Simulation summary

crystal & space group & functional & result \\
\hline
TiNiRhAl & #216 & r²SCAN & nearest-neighbour Ni–Al distance 2.59 Å; nearest-neighbour Ti–Ni distance 2.59 Å; nearest-neighbour Ti–Rh distance 2.59 Å \\
La$_{2}$YPt$_{3}$Ge$_{4}$ & #115 & r²SCAN & nearest-neighbour Pt–Ge distance 2.50 Å; nearest-neighbour Y–Ge distance 2.84 Å; nearest-neighbour La–Ge distance 3.31 Å \\
Y$_{3}$Co$_{2}$ & #65 & r²SCAN & nearest-neighbour spacing d(Co–Co) 2.25 Å; nearest-neighbour Y–Co distance 2.91 Å \\
Ba$_{4}$MgSn$_{3}$O$_{12}$ & #229 & r²SCAN & nearest-neighbour Sn–O distance 2.03 Å; nearest-neighbour Mg–O distance 2.11 Å; nearest-neighbour Ba–O distance 2.93 Å \\
TmNi4As2 & P4_2/mnm & r²SCAN & nearest-neighbour Ni–As distance 2.37 Å; nearest-neighbour Tm–As distance 2.85 Å \\
LaRhCuGaSn & #129 & r²SCAN & nearest-neighbour Rh–Ga distance 2.45 Å; nearest-neighbour Rh–Sn distance 2.62 Å; nearest-neighbour Cu–Sn distance 2.66 Å; nearest-neighbour La–Cu distance 3.28 Å \\
Zr$_{2}$Rh$_{3}$Pt$_{3}$ & #47 & r²SCAN & nearest-neighbour Zr–Rh distance 2.76 Å; nearest-neighbour Rh–Pt distance 2.78 Å; nearest-neighbour spacing d(Pt–Pt) 2.80 Å \\
cesium hexafluoroiodate(V) (CsIF$_{6}$) & #148 & r²SCAN & nearest-neighbour I–F distance 2.00 Å; nearest-neighbour Cs–F distance 3.12 Å \\
K3Pm2BiSe6 & C2/m & r2SCAN+rVV10 & nearest-neighbour Pm–Se distance 2.95 Å; nearest-neighbour Bi–Se distance 2.96 Å; nearest-neighbour K–Se distance 3.28 Å \\
YMn2Al5 & I4/mmm & r²SCAN & nearest-neighbour Mn–Al distance 2.59 Å; nearest-neighbour Y–Al distance 2.89 Å \\
La4Ge3Si & Pmm2 & r²SCAN & nearest-neighbour Ge–Si distance 2.61 Å; nearest-neighbour spacing d(Ge–Ge) 2.66 Å; nearest-neighbour La–Ge distance 3.16 Å; nearest-neighbour La–Si distance 3.17 Å \\
Hf$_{2}$BSb & #194 & r²SCAN & nearest-neighbour Hf–B distance 2.38 Å; nearest-neighbour Hf–Sb distance 2.99 Å \\